Simulation summary

DFT (r2SCAN) run on ZrRh2Zn in Fm-3m, #225 finished: phonon-limited resistivity at 300 K = 14.6 μΩ cm
rSCAN run on TaV5C3 in R3 finished: density of states within about 0.2 eV of the Fermi level = 0.365 states/eV per atom
DFT (PBEsol) run on NaGeSb in P63mc, #186, (0001) plane strained biaxially by -1% finished: energy relative to the unstrained cell = 0.650 meV/atom, mean in-plane stress, positive in tension = -0.395 GPa
DFT (r2SCAN) run on ZrNb2Mn in Immm, #71 finished: volume = 17.1 Å³ per atom